compound & space group & system & functional & WF [eV] & experiment \\
\hline
MoNiP2 & P63/mmc & (10-14) surface, ending in P over P and Mo2Ni2 & r2SCAN meta-GGA & 4.97 & - \\
L12 TaRh$_3$ & #221 & (110)-oriented surface, terminated by 2 Rh over TaRh & r2SCAN meta-GGA & 4.21 & - \\
triclinic Bi1 Fe1 O1 Te2 & #1 & (010)-oriented surface, terminated by O over 2 Bi & r2SCAN meta-GGA & 3.97 & - \\
Mn5Co3 & Cmmm & (110) surface, ending in Co over Mn & r2SCAN meta-GGA & 4.16 & - \\
β'-Mo$_9$O$_{26}$ & - & (001)-oriented surface, terminated by O over MoO and O & r2SCAN meta-GGA & 5.15 & - \\
orthorhombic Cr1 Sn2 & #70 & (010)-oriented surface, terminated by Sn over Cr$_2$Sn$_2$ & r2SCAN meta-GGA & 4.18 & - \\
tetragonal Ge2 Ru2 Y1 & #139 & (001)-oriented surface, terminated by Ge over 2 Ru & r2SCAN meta-GGA & 4.98 & - \\
tetragonal Ba4 Ca4 Sr1 & #139 & (100)-oriented surface, terminated by Ba over 2 Ca & r2SCAN meta-GGA & 2.59 & - \\
rhombohedral C1 Hf5 N4 & #166 & (10$\bar{1}$1)-oriented surface, terminated by Hf over N, Hf, N, Hf and C & r2SCAN meta-GGA & 3.68 & - \\
hexagonal Co1 Ga1 Hf1 & #189 & (11$\bar{2}$0)-oriented surface, terminated by half a layer of Ga over 2 Ga & r2SCAN meta-GGA & 4.32 & - \\
orthorhombic B2 Mo2 Ru1 & #58 & (100)-oriented surface, terminated by Mo over RuB$_2$ & r2SCAN meta-GGA & 4.47 & - \\
tetragonal Ru1 Ti2 V2 & #139 & (101)-oriented surface, terminated by half a layer of Ru over V & r2SCAN meta-GGA & 3.57 & - \\
omega-zirconium & - & (0001)-oriented surface, terminated by half a layer of Zr over 2 Zr & r2SCAN meta-GGA & 3.44 & Zr (P63/mmc): work function = 4.05 eV (thermionic) \\
monoclinic Fe1 Ni2 & #12 & (310)-oriented surface, terminated by Fe1 Ni2 over Fe1 Ni2 & r2SCAN meta-GGA & 4.98 & - \\
trigonal Dy1 Li3 Sb2 & #164 & (01$\bar{1}$1)-oriented surface, terminated by Li over Sb & r2SCAN meta-GGA & 3.78 & - \\
tetragonal Cu2 Hf1 Si4 Ti1 & #99 & (001)-oriented surface, terminated by Si over Hf & r2SCAN meta-GGA & 4.25 & - \\
beta-tungsten monoboride & #63 & (010)-oriented surface, terminated by B over W & r2SCAN meta-GGA & 4.56 & - \\
tetragonal Mn$_3$Ge & #139 & (001)-oriented surface, terminated by MnGe over 2 Mn & r2SCAN meta-GGA & 3.99 & - \\
LaMnSi2 & Cmcm & (150) surface, ending in Mn over Si & r2SCAN meta-GGA & 3.62 & - \\
L12 Fe$_3$Ga & - & (100)-oriented surface, terminated by 2 Fe over FeGa & r2SCAN meta-GGA & 4.62 & - \\
tetragonal Ba2 Ge4 Ir1 Rh3 & #115 & (101)-oriented surface, terminated by 2 Ge over 2 Rh & r2SCAN meta-GGA & 4.14 & - \\
orthorhombic La8 Nb7 O22 & #37 & (110)-oriented surface, terminated by O over LaNbO$_2$ & r2SCAN meta-GGA & 2.06 & - \\
cubic In4 Ir4 Sr3 & #217 & (100)-oriented surface, terminated by 2 In over 2 Ir & r2SCAN meta-GGA & 4.06 & - \\
tetragonal Co5 Sb5 V4 & #82 & (312)-oriented surface, terminated by Co over CoSb & r2SCAN meta-GGA & 4.45 & - \\